DFT results

With PBE, we obtain for HfTiNbN3 (hafnium titanium niobium nitride) (P3m1, #156) ((0001) biaxial strain, ε = -0.8%) an a-axis length of 3.099 Å, a lattice parameter c of 7.665 Å, a density of 9.409 g cm⁻³, a nearest-neighbor distance averaged over all atoms of 2.178 Å, a minimum first-shell distance around N of 2.120 Å and a longest center-to-vertex distance in the N coordination polyhedron of 2.236 Å.
Calculations on Ca2LaCP (P4mm) with r2SCAN yield an a-axis length of 4.615 Å, a lattice parameter c of 6.015 Å, a density of 3.397 g cm⁻³ and a nearest-neighbor distance averaged over all atoms of 2.486 Å.
With r2SCAN, we obtain for Ca3Ga8 intermetallic (Immm, #71) an a-axis length of 4.266 Å, a b of 4.295 Å, a lattice parameter c of 25.49 Å, a density of 4.821 g cm⁻³ and a nearest-neighbor distance averaged over all atoms of 2.690 Å.
With PBEsol, we obtain for SrRuO3 (strontium ruthenium oxide) (I4/mcm, #140) an a-axis length of 5.489 Å, a lattice parameter c of 7.911 Å, a density of 6.597 g cm⁻³, a nearest-neighbor distance averaged over all atoms of 2.086 Å, a minimum first-shell distance around Sr of 2.533 Å and a longest center-to-vertex distance in the Sr coordination polyhedron of 3.033 Å. In experiments on SrRuO3 (orthorhombic perovskite, Pnma), the density is 6518 kg/m³.